## aluminium nitride (AlN), H–H defect pair (H_{i}–H_{i}), in its lowest form at each charge
DD-r2SCAN results
remark: the pair may not be bound; not checked against measurements
relaxation volume (charge +2, Fermi level at the valence band top): 8.9 Å³
relaxation volume (charge +2, Fermi level at the conduction band bottom): 22.9 Å³
slope of the formation energy with tensile biaxial strain in the (001) plane (charge +2, Fermi level at the valence band top): 21 meV/%
slope of the formation energy with tensile strain under uniaxial stress along [100] (charge +2, Fermi level at the valence band top, minimum over orientations): -11 meV/%
slope of the formation energy with tensile strain under uniaxial stress along [100] (charge +2, Fermi level at the valence band top, maximum over orientations): 17 meV/%

## rhodium monosilicide (RhSi) (space group P2_13), interstitial N atom (N_{i})
r2SCAN meta-GGA results
relaxation volume (216-site supercell): 10.9 Å³
distance from the defect atom to the nearest Si atom: 1.73 Å
Bader charge of the N defect atom: -1.89 e

## sinoite (disilicon dinitride oxide), O antisite on the N site (O_{N}), in its lowest form at each charge
DD-r2SCAN results
remark: not checked against measurements
relaxation volume (charge -1, Fermi level at the valence band top): 1.6 Å³
relaxation volume (charge -1, Fermi level at the conduction band bottom): -8.5 Å³
slope of the formation energy with tensile biaxial strain in the (001) plane (charge -1, Fermi level at the valence band top): -138 meV/%
slope of the formation energy with tensile strain under uniaxial stress along [100] (charge -1, Fermi level at the valence band top): -54 meV/%

## 3C-carborundum, O–O defect pair (O_{C}–O_{C}), in its lowest form at each charge
DD-r2SCAN results
remark: the pair may not be bound; not checked against measurements
relaxation volume (charge +4, Fermi level at the valence band top): -0.9 Å³
relaxation volume (charge +4, Fermi level at the conduction band bottom): -2.1 Å³
slope of the formation energy with tensile biaxial strain in the (001) plane (charge +4, Fermi level at the valence band top, minimum over orientations): 1 meV/%
slope of the formation energy with tensile biaxial strain in the (001) plane (charge +4, Fermi level at the valence band top, maximum over orientations): 27 meV/%
slope of the formation energy with tensile strain under uniaxial stress along [110] (charge +4, Fermi level at the valence band top, minimum over orientations): -26 meV/%
slope of the formation energy with tensile strain under uniaxial stress along [110] (charge +4, Fermi level at the valence band top, maximum over orientations): 27 meV/%